crystal, space group, method, result
SrMgAu2In, I-4m2, r²SCAN, electric field gradient Vzz at Au 17.7 ×10²¹ V/m²; gold electric field gradient (EFG) asymmetry parameter 0.89; modulus of the gold nuclear quadrupole coupling e²Qq/h 234 MHz; highest Au NQR frequency 131 MHz
CaNi3PtB, P6/mmm, r²SCAN, electric field gradient Vzz at B -0.44 ×10²¹ V/m²
CaYIr2Al, Imm2, r²SCAN, electric field gradient Vzz at Ir -41.1 ×10²¹ V/m²; iridium electric field gradient (EFG) asymmetry parameter 0.35; modulus of the iridium nuclear quadrupole coupling e²Qq/h 811 MHz; highest Ir NQR frequency 414 MHz
Pd6PtAg, P4/mmm, r²SCAN, electric field gradient Vzz at Pt 1.91 ×10²¹ V/m²; platinum electric field gradient (EFG) asymmetry parameter 0.00